DFT results

With HSE06 ΔSCF on r2SCAN+rVV10 geometries, we obtain for a surface Si atom (bonded to 3 N, and to F of the adsorbate; 0.2 Å below the adsorbate-free surface's top heavy atom; Si-N 1.68 to 1.77 Å, Si-adsorbate F 1.57 Å; one of 3 alike) beside reacted octafluorocyclobutane (split into C4F5 (on N and Si) and 3 × F (on Si)) on beta-Si3N4 (0001) (clean surface) (coverage 0.67 per nm²) (remark: its lab check passed, but had no case like this; the surface is metastable, as it has a lower form; other products may be lower) a Si 2p3/2 binding energy (referenced to the vacuum level of the adsorbate-free surface, calibrated to one measured line) of 107.29 eV and a Si 2p3/2 relative binding energy (substrate line set to zero) of 0.48 eV.

Calculations on a surface Si atom (bonded to 3 O and F, and to N of the adsorbate; 1.5 Å below the adsorbate-free surface's top heavy atom) beside intact adsorbed Zr(NMe2)4 on α-cristobalite SiO2(101) surface with 4.9 F atoms per nm² (coverage 0.61 per nm²) with HSE06 ΔSCF on r2SCAN+rVV10 geometries (remark: its lab check passed, but had no case like this; at best metastable, as a reacted form is lower) yield a Si 2p3/2 binding energy (referenced to the vacuum level of the adsorbate-free surface, calibrated to one measured line) of 109.44 eV and a Si 2p3/2 relative binding energy (substrate line set to zero) of -0.40 eV.

With r2SCAN ΔSCF on r2SCAN+rVV10 geometries, we obtain for a surface Si atom (bonded to O, Si and Ge, and to O of the adsorbate; 1.3 Å below the adsorbate-free surface's top heavy atom) beside reacted N2O (split into N2 (with no bond to the surface) and O (on Si)) on Si0.5Ge0.5(100) slab with one Si-bound OH and one Ge-bound H per dimer, alternating between the two sides of the row (coverage 0.82 per nm²) (remark: one random arrangement of the alloy; other products may be lower) a Si 2p3/2 binding energy (referenced to the vacuum level of the adsorbate-free surface, calibrated to one measured line) of 105.27 eV, a Si 2p3/2 relative binding energy (substrate line set to zero) of 1.64 eV, a Si 2p3/2 initial-state shift vs. the substrate line of 0.79 eV and a screening component of the substrate-referenced silicon 2p3/2 binding-energy shift of 0.85 eV.

With PBEsol ΔSCF on r2SCAN+rVV10 geometries, we obtain for a Si atom (bonded to 2 H and 2 N) of intact adsorbed SiH2(NHtBu)2 on clean (100) surface of silicon with p(2×2) ordering of buckled dimers (coverage 0.42 per nm²) (remark: its lab check passed, but had no case like this; at best metastable, as a reacted form is lower) a Si 2p3/2 binding energy (referenced to the vacuum level of the adsorbate-free surface, calibrated to one measured line) of 106.30 eV and a Si 2p3/2 relative binding energy (substrate line set to zero) of 1.96 eV.

Calculations on a Si atom (bonded to C and 3 Cl, and to O of the surface) of intact adsorbed SiMeCl3 on non-crystalline HfO2 carrying 6.7 OH per nm² of surface (coverage 0.84 per nm²) with PBEsol ΔSCF on r2SCAN+rVV10 geometries (remark: its lab check passed, but had no case like this; one small patch, and a learned potential made the glass; at best metastable, as a reacted form is lower; a bond of the surface opens) yield a Si 2p3/2 binding energy (referenced to the vacuum level of the adsorbate-free surface, calibrated to one measured line) of 107.00 eV.

With PBEsol ΔSCF on r2SCAN+rVV10 geometries, we obtain for a surface Si atom (bonded to 3 Co and 3 Si, and to C of the adsorbate; level with the adsorbate-free surface's top heavy atom; one of 2 alike) beside reacted InMe3 (split into CH3In (on Co and Si), CH3 (on Co and Si) and CH3 (on Si)) on clean Si-Co-Si trilayer-terminated CoSi2(111) (coverage 0.91 per nm²) (remark: its lab check passed, but had no case like this; other products may be lower) a Si 2p3/2 core-level binding energy relative to EF (calibrated against one experimental peak) of 99.28 eV and a Si 2p3/2 relative binding energy (substrate line set to zero) of -0.30 eV.

With PBEsol ΔSCF on r2SCAN+rVV10 geometries, we obtain for a surface Si atom (bonded to 4 Ni and Si, and to C of the adsorbate; 0.2 Å above the adsorbate-free surface's top heavy atom) beside intact adsorbed HCHO on bare Pnma-NiSi(010) (shortest cell edge along b) (coverage 0.89 per nm²) (remark: its lab check passed, but had no case like this; the thin slab distorts; the surface is metastable, as it has a lower form) a Si 2p3/2 core-level binding energy relative to EF (calibrated against one experimental peak) of 99.44 eV and a Si 2p3/2 relative binding energy (substrate line set to zero) of -0.33 eV.

Calculations on a surface Si atom (bonded to 4 Ti and Si, and to Ti of the adsorbate; 0.1 Å above the adsorbate-free surface's top heavy atom) beside reacted TiCp(NMe2)3 (split into C6H18N3Ti (on Si and Ti) and C5H5 (on Ti)) on pristine (001) facet of C54-type TiSi2 (coverage 0.64 per nm²) with PBEsol ΔSCF on r2SCAN+rVV10 geometries (remark: its lab check passed, but had no case like this; the thin slab distorts; the surface is metastable, as it has a lower form; other products may be lower) yield a Si 2p3/2 core-level binding energy relative to EF (calibrated against one experimental peak) of 99.23 eV and a Si 2p3/2 relative binding energy (substrate line set to zero) of 0.07 eV.